Simulation summary

Compound & Symmetry & Case & Theory & Remark & Result & experiment \\
\hline
TaMo3 & C2/m & (100) surface, 4.7 Å film & hybrid DFT (HSE06) & - & computed band gap 0.00 eV & - \\
Co3Ni & Pmmn & (100) surface, 6.0 Å film & hybrid DFT (HSE06) & doubtful: the cells may be in different spin or electronic states, so their differences needn't come from the stated change & net magnetic moment 1.66 μB per atom & - \\
SrSn₂Te₃ & Pmc2₁ & (110) surface plane, thickness t = 8.0 Å & DFT (r2SCAN) & - & computed band gap 1.20 eV & - \\
Li₄ZnN₂ & R3̄m & - & hybrid DFT (HSE06) & - & computed band gap 2.13 eV & - \\
Ba2Nb5O9 & P4/mmm & Pb substituting for Nb (5-fold site), 1 in 10 & AM05 & doubtful: it includes the strain energy of another functional's geometry & substitution energy 5.44 eV & - \\
Ge₂BiSb₃Se₈ & Pm & - & r2SCAN+rVV10 & - & mean distance from Bi to its 6 nearest neighbours 2.947 Å; mean distance from Sb to its 6 nearest neighbours 2.897 Å & - \\
strontium tungstate & Cmc2₁ & (110) surface plane, thickness t = 7.5 Å & hybrid DFT (HSE06) & - & electron affinity 2.04 eV & - \\
SrRu₂GeP & I4mm & - & rev-vdW-DF2 & - & density of states within about 0.4 eV of the Fermi level 0.454 states/eV per atom & - \\
BaSnBi₂ & - & (001) thin film, approximately 9 Å thick, indexed in the ordered unit cell, with As on the outermost Bi sites & DFT (r2SCAN) & doubtful: the cells may differ in a second way, such as a distortion that only some of them made, so their differences needn't come from the stated change & density of states within about 0.2 eV of the Fermi level 0.516 states/eV per atom & - \\
copper aluminum ditelluride & Pm & nanosheet, 3 monolayers & HISS & - & computed band gap 2.02 eV & bulk CuAlTe2 (I-42d): band gap 2.06 eV \\
Na2NbVS4 & P-6m2 & neutral S-on-Na antisite, 32-atom cell & DFT (r2SCAN) & doubtful & net spin moment of the cell 0.058 μB; largest spin moment on one atom 1.322 μB & - \\
Sc₇Ge₂Te₂ & Imm2 & (010) surface plane, thickness t = 13.7 Å & DFT-PBEsol & - & density of states within about 0.2 eV of the Fermi level 1.154 states/eV per atom & - \\